Calculated properties

formula; space group; case; functional; remark; result
alpha-quartz SiO2; P3221, no. 154; F_i-N_O associate, q = 0; DFT (r2SCAN); such values missed their lab check; "initial-state O 1s binding-energy shift from the perfect crystal (one atom 2.6 Å from the defect's centre) 0.07 eV; initial-state O 1s binding-energy shift from the perfect crystal (mean over 2 atoms 2.7 Å from the defect's centre) 0.03 eV; initial-state O 1s binding-energy shift from the perfect crystal (mean over 2 atoms 3.1 Å from the defect's centre, the 3rd highest in value of 3 sorts there) -0.09 eV; initial-state O 1s binding-energy shift from the perfect crystal (one atom 3.1 Å from the defect's centre, the 2nd highest in value of 3 sorts there) -0.04 eV; initial-state O 1s binding-energy shift from the perfect crystal (one atom 3.1 Å from the defect's centre, the highest in value of 3 sorts there) 0.03 eV; initial-state O 1s binding-energy shift from the perfect crystal (one atom 3.2 Å from the defect's centre, the 3rd highest in value of 3 sorts there) -0.07 eV"
m-HfO2; -; Sn_Hf-Si_Hf associate, q = -2; DFT (r2SCAN); such values missed their lab check; "initial-state O 1s binding-energy shift from the perfect crystal (one atom 4.0 Å from the defect's centre) -0.72 eV; initial-state O 1s binding-energy shift from the perfect crystal (one atom 4.1 Å from the defect's centre) -0.81 eV"